Computed values

formula, symmetry, case, lab value, theory, remark, result
Ti3N, R-3c, -, -, r²SCAN, -, G 88 GPa; Young's modulus E 224 GPa
Ba2InNb3O10, Amm2, -, -, r²SCAN, -, total magnetic moment per atom 0.00 μ_B/atom
LaMoN3, C2/c, -, -, r²SCAN, -, total magnetic moment per atom 0.00 μ_B/atom
Al13AsP10Se3, P3, (10-10) surface, -, r2SCAN+rVV10, may be polar, E_surf 1.11 J/m2
monoclinic double perovskite Sr2SmNbO6, -, -, -, HSE06, 4f levels left out, computed smallest direct gap 4.91 eV; computed SOC-corrected band gap 4.79 eV
B3 beryllium telluride, -, -, "density 5.09 g/cm³, cohesive energy 661 kJ/mol (heats of formation)", r²SCAN, -, density 4.99 g/cc; E_hull (compound itself excluded from the hull) -465 meV/atom; crystal binding energy relative to isolated atoms 3.50 eV per atom
Y7Sc4VN12, Cm, -, -, r2SCANh, -, highest magnetic moment on any atom 1.53 Bohr magnetons; μ_0M_s 0.00 T; energy by which FM order is favored over the best competing order -23 meV per magnetic atom
Ir4SnSb3, Pmm2, -, -, r²SCAN, -, bulk modulus B_0 177 GPa
AlSi3C3N, P3m1, -, -, HSE06, -, formation energy -0.56 eV per atom
PbNbF7, Pa-3, -, -, r²SCAN, -, total magnetic moment per atom 0.00 μ_B/atom
HgInAlSiAs4, I-4, -, -, HSE06, -, total magnetic moment per atom 0.00 μ_B/atom
Hf12Re5Os4Ag5, Cmmm, (100) surface, -, the study of adsorption in BEEF-vdW (on RPBE's structures), -, Bayesian error estimate for the CO adsorption energy (BEEF-vdW) 0.20 eV
ReRuAlSi2, I4mm, -, -, "r2SCAN, Reuss's bound at 300 K", -, bulk modulus in the Reuss approximation at T = 300 K from the r2SCAN meta-GGA 224.7 GPa
SrLaScHfO6, Pc, -, -, r²SCAN, -, G 89 GPa; Young's modulus E 226 GPa
α′-gallium sesquisulfide, Cc, -, band gap 3.2 eV, DD-RSH-CAM with spin-orbit coupling, -, computed bandgap 3.53 eV
SrNdAlGeO6, P42/m, -, -, r²SCAN, 4f moments left out, total magnetic moment per atom 0.00 μ_B/atom